1. Sr3In(BO3)3 (No. 148), n-type carriers: HSE06 with spin–orbit coupling Seebeck coefficient α for a doping density of 1e+18/cm³ at 900 K -567 μV/K, Seebeck coefficient α for a doping density of 1e+19/cm³ at 900 K -370 μV/K, Seebeck coefficient α for a doping density of 1e+20/cm³ at 900 K -183 μV/K, Seebeck coefficient α for a doping density of 1e+21/cm³ at 900 K -41 μV/K
2. SrAlON (No. 29): r2SCAN meta-GGA root-mean-square displacement of Sr along one axis at 298 K 0.101 Å, root-mean-square displacement of Al along one axis at 298 K 0.067 Å, root-mean-square displacement of O along one axis at 298 K 0.105 Å, root-mean-square displacement of N along one axis at 298 K 0.082 Å